First-principles data

[r²SCAN+rVV10] MgMn3Te4 (P-4m2): formation enthalpy = -0.66 eV atom⁻¹
[PBE] Pr5Fe2B6 (R-3m): average volume per atom = 16.7 A^3/atom
[r2SCAN] FeScF6 (Fm-3m): formation enthalpy = -3.42 eV atom⁻¹
[r²SCAN+D4] LiBi3O4I2 (Cmcm, no. 63): average volume per atom = 20.8 A^3/atom
[PBE] MnBeB (P-62m): average volume per atom = 7.6 A^3/atom
[r2SCAN] NaNO2 (P-421m, no. 113): formation enthalpy = -0.88 eV atom⁻¹; vs measured: NaNO2 (Imm2): formation enthalpy = -358.7 kJ/mol, or -0.9294 eV/atom (298 K)
[r2SCAN] Rh2S3 (Pbcn): formation enthalpy = -0.63 eV atom⁻¹; vs measured: formation enthalpy = -243 kJ/mol, or -0.504 eV/atom (orthorhombic, 298 K)
[PET-OMATPES, in a cluster expansion on structures that the potential relaxed and DFT didn't] Y2Co11Ni6 (R-3m), pair: Co Ni: disordering temperature from a cluster expansion fitted to a machine-learning potential = 583 K, complete disordering temperature (MLIP-based cluster expansion) = 2866 K, antisite fraction at 1000 K from an MLIP-based cluster expansion = 42.5 %, ordering energy from an MLIP-based cluster expansion = 32 meV per atom
[r2SCAN] Mn4FeIr (P4mm): mass density = 9.26 g/cm³, cohesive energy Ec = 4.24 eV atom⁻¹, electronic DOS g(EF) = 0.527 per eV per atom
[r2SCAN] Li2Fe2OSe3 (Pc, no. 7): formation enthalpy = -1.05 eV atom⁻¹
[r2SCAN] NaBr2 (R-3m, no. 166): formation enthalpy = -1.18 eV atom⁻¹
[r2SCAN] Zr2Fe3Be (P63/mmc, no. 194): formation enthalpy = -0.18 eV atom⁻¹